With r2SCAN+rVV10, we obtain for polar orthorhombic Hf0.5Zr0.5O2 (space group 29) with cation-site Co at 3.12% and compensating O vacancies on 1.56% of the O sublattice (no applied stress, one SQS realization with cell contents Zr16Hf15CoO63) a direction-averaged clamped-strain static permittivity of 22.9, a low-frequency dielectric constant along [100], the long axis, at constant strain of 20.0, a clamped static relative permittivity along b of 24.2 and a static dielectric constant along the polar c axis at fixed strain of 24.6.

With LDA, we obtain for ZrO2 with the tetragonal P42/nmc structure (polar-phase (101) in-plane lattice, ε∥ = -2%, this phase in its lowest-energy epitaxial orientation) (remark: the same calculation in r2SCAN+rVV10 missed its lab check) a direction-averaged clamped-strain static permittivity of 34.4, an out-of-plane static permittivity at fixed strain, fourfold axis about 45° from the film normal of 34.1, an ε_min^S (static, smallest principal value) of 19.9, a middle principal static relative permittivity at fixed strain of 38.7 and a largest eigenvalue of the static dielectric tensor at fixed strain of 44.5.